Calculated properties

According to r²SCAN, NbPt5 (Cmmm) has a g(EF) of 0.75 per eV per atom.
At the r²SCAN level, MnNi2InN (P4/mmm) shows a volume-normalised absorption cross-section of a small spherical particle in water over 400–700 nm of 14 μm²/μm³ and a volume-normalised absorption cross-section of a small spherical particle in water over 700–1350 nm of 6.3 μm²/μm³.
At the r²SCAN level, La3Pt2Ag2Ge4 (Immm) shows an interband contribution to ε2 at 3 eV of 10 and an interband contribution to ε2 at 5 eV of 8.9.
At the r2SCAN+rVV10 level, Ba3Pd2As4 (C2/m) shows a colour parameter L* of 70, a color coordinate a* of 1, a colour coordinate b* of 2 and a chroma (C*ab) of 2.
According to r²SCAN, Co6CuGa5 (Immm) has a ρλ figure of merit along the worst transport axis of 28.7 ×10⁻¹⁶ Ω m².
At the HSE level, CsBaCrCl6 (P312) shows a calculated direct band gap of 4.38 eV.
At the HSE level, BaAg2SiTe3S (Cm) shows a calculated band gap Eg of 1.3 eV.
At the r2SCAN+rVV10 level, the Mössbauer signal from 119Sn nuclei in AuSn2Te (R-3m) shows a Sn IS vs. CaSnO3 or SnO2 of 2.67 mm/s, a Sn quadrupole splitting of -0.27 mm/s, an EFG Vzz (Sn) of 3.31 ×10²¹ V/m² and a ηQ(Sn) of 0.00.
At the r²SCAN level, TiV2Mo (P4/mmm) shows a 3d orbital population per Ti atom (occupied states) of 2.9, an occupied Ti 3d band centre relative to EF of -1.28 eV, a 3d orbital population per V atom (occupied states) of 3.9, an occupied V 3d band centre relative to EF of -1.46 eV, a 4d orbital population per Mo atom (occupied states) of 5.5 and an occupied Mo 4d band centre relative to EF of -2.24 eV.
At the r²SCAN level, Ti3Pd2Cu (Cmmm) shows an intraband plasma frequency of 4.50 eV, an rms band velocity at the Fermi level of 3.85 ×10⁵ m/s, a resistivity–mean free path product (ρλ) of 9.88 ×10⁻¹⁶ Ω m², a minimum plasma frequency of 4.28 eV, a maximum plasma frequency of 4.83 eV and a product of bulk resistivity and mean free path (ρ0λ) along the optimal axis of 9.11 ×10⁻¹⁶ Ω m².
According to r²SCAN, Y2Ni3Zn (Fmmm) has a magnetic moment of 0.1 μ_B/atom.
At the r2SCAN shifted to the HSE06 gap level, RbSb(AsO4)2 (R-3) shows a real part of the refractive index at 589 nm with the electric field perpendicular to c of 1.70 and a c-axis refractive index at 589 nm of 1.75.
According to r²SCAN, Ni3ZnB (Pmma) has a 3d orbital population per Ni atom (occupied states) of 8.9, an occupied Ni 3d band centre relative to EF of -2.11 eV, a 3d orbital population per Zn atom (occupied states) of 10, an occupied Zn 3d band centre relative to EF of -7.47 eV, a 2p orbital population per B atom (occupied states) of 2.8 and an occupied B 2p band centre relative to EF of -4.81 eV.
At the r2SCAN+rVV10 level, YPuTe2 (R-3m) shows a closest Y–Te contact distance of 3.08 Å and a closest Pu–Te contact distance of 3.14 Å.
At the r²SCAN level, Ca2AuGa4Al3 (P-4m2) shows a mean imaginary dielectric constant ε₂ due to interband transitions at wavelengths of 800 to 2500 nm of 28.
At the r²SCAN level, EuPt2H6 (P4/mmm) shows a closest Pt–H contact distance of 1.71 Å and a closest Eu–H contact distance of 2.59 Å.